According to r2SCAN, GaCaGe(101̄0) [No. 194] (terminated by 0.5 Ca (out of 2 Ca) over Ga (out of GaGe), Ge (out of GaGe), 1.5 Ca (out of 2 Ca) and GaGe) has an isotropic part of the surface stress tensor (positive for tension) of 1.2 N/m.
According to r2SCAN+rVV10 with HSE06 band edges, Sb substituting for Te in InSiTe₃ [No. 12] (site 8j at 0.24 0.17 0.74) has an emission linewidth at 300 K for electron capture by the 0 charge state of 0.20 eV.
According to r2SCAN, Ga₃Ru(100) [No. 136] (terminated by half a layer of Ga over RuGa₂, from the bulk band edges) has an electron affinity of 4.21 eV.
At the r2SCAN with HSE06 band edges level, Mg substituting for Y in CuYSe₂ [No. 10] (site 1a at 0 0 0, in the growth that favours it most) shows a ΔHf (EF = E_VBM + Eg/2) of 0.36 eV.
At the r2SCAN+rVV10 with HSE06 band edges level, P substituting for Se in ScSiSe₃ [No. 148] shows a transition level ε(0/-) measured from the VBM of 1.00 eV and a transition level ε(0/-) measured down from the CBM of 1.03 eV.
At the r2SCAN level, an isolated Zr solute atom in WGe₂ [No. 139] (remark: it replaces W; with a chemical potential of 0.0 eV for the replaced atom) shows a solution energy relative to the elemental solute of -1.20 eV.
At the r2SCAN with HSE06 band edges level, Zr on La's site in La3MgAlS7 [P63] (in the growth that favours it most) shows a ΔHf (EF = E_VBM + Eg/2) of 0.92 eV.
According to r2SCAN+rVV10 with HSE06 band edges, C substituting for Bi in BiSr₄I₅ [No. 12] (in the growth that favours it most) (remark: further charges may be stable) has an E_f(q = 0, EF = E_VBM) of 1.78 eV and an E_f(q = -1, EF = E_VBM) of 2.58 eV.
At the DD-RSH-CAM level, the H interstitial in Sn₂Ca₅As₆ [No. 55] (remark: further charges may be stable) shows a transition level ε(+/-) measured from the VBM of 0.82 eV and a transition level ε(+/-) measured down from the CBM of 0.02 eV.
According to r2SCAN, vacancy-assisted diffusion of substitutional Au on Ti sites in hcp Ti [No. 194] has an Em in the (0 0 1) plane of 0.91 eV, an energy at the top of the highest solute-atom jump of 0.91 eV, an upper limit on E_mig for 3D diffusion of 1.11 eV, a diffusion activation energy of 3.08 eV, an energy of vacancy formation of 2.34 eV and an impurity-vacancy binding energy (positive for attraction) of 0.17 eV.
According to r2SCAN+rVV10 with HSE06 band edges, the O self-interstitial in SbPO₄ [No. 11] has an unpaired electron count at charge +2 of 0.00, an unpaired electron count at charge 0 of 0.00, an unpaired electron count at charge -1 of 1 and an unpaired electron count at charge -2 of 0.00.
At the r2SCAN level, ZnPt₃Ni₂(100) [No. 123] (terminated by half a layer of Ni₂Zn over 3 Pt) shows a WF of 4.62 eV.
According to HSE06, Ga substituting for Si adjacent to As substituting for Si in α-quartz SiO₂ [No. 154] has a transition level ε(+/0) measured from the VBM of 0.49 eV, a transition level ε(+/0) measured down from the CBM of 7.30 eV, a transition level ε(0/2-) measured from the VBM of 5.50 eV and a transition level ε(0/2-) measured down from the CBM of 2.28 eV.
According to HSE06, the H interstitial adjacent to a missing Ca atom in fluorite CaF₂ has a pair binding energy for Fermi energy at mid-gap (energy cost of separating the pair) of 2.17 eV.
At the r2SCAN+rVV10 level, a self-trapped hole in YGaS3 [Ama2] shows a stabilisation energy of the self-trapped state of 0.09 eV, an Et − Ev of 0.60 eV and a lattice deformation energy of 0.51 eV.
According to r2SCAN, the (001) surface of CaCuSn3 [Cmmm] (ending in half a plane of CaSn over CuSn2) has an isotropic part of the surface stress tensor (positive for tension) of 0.8 N/m.
According to r2SCAN with HSE06 band edges, the Sr self-interstitial in beta-SrCN₂ [No. 166] (in the growth that favours it most) (remark: further charges may be stable) has a ΔHf (EF = E_VBM + Eg/2) of 1.15 eV.
At the HSE06 level, LaP₇(010) [No. 14] (terminated by P over P, P and La, from the bulk band edges) shows an ionization energy of 5.19 eV.
According to r2SCAN+rVV10, the (001) surface of CuMnTe4 [P2/m] (ending in half a plane of Te over Te and Mn) has a WF of 4.93 eV.
At the r2SCAN with HSE06 band edges level, the Cd self-interstitial in PdCdF₆ [No. 148] (remark: further charges may be stable) shows an unpaired electron count at charge +2 of 0.00, an unpaired electron count at charge +1 of 1 and an unpaired electron count at charge 0 of 2.
At the r2SCAN level, antiperovskite InTi₃N(111) (terminated by N over Ti₃In and, on the other side, terminated by Ti₃In over N) shows an averaged surface energy E_surf of 1.87 J m-2 and a mean tensile surface stress averaged over in-plane directions of 1.0 N/m.
According to HSE06, the Cd self-interstitial in BeCdSe₂ [No. 33] has a transition level ε(2+/+) measured from the VBM of 1.89 eV, a transition level ε(2+/+) measured down from the CBM of 0.93 eV, a transition level ε(+/0) measured from the VBM of 2.22 eV and a transition level ε(+/0) measured down from the CBM of 0.59 eV.
According to r2SCAN+rVV10, AlAuS₂ [No. 49] has a calculated direct band gap with SOC of 1.83 eV.
According to r2SCAN with HSE06 band edges, a missing Ge atom in BeZnGe₂N₄ [No. 82] (site 2d at 0 0.5 0.75, in equilibrium with the phases into which the crystal would decompose) (remark: further charges may be stable) has an E_f(q = +4, EF = E_VBM) of 3.51 eV, an E_f(q = +3, EF = E_VBM) of 3.80 eV, an E_f(q = +2, EF = E_VBM) of 4.19 eV, an E_f(q = +1, EF = E_VBM) of 5.39 eV, an E_f(q = 0, EF = E_VBM) of 7.17 eV and an E_f(q = -1, EF = E_VBM) of 9.16 eV.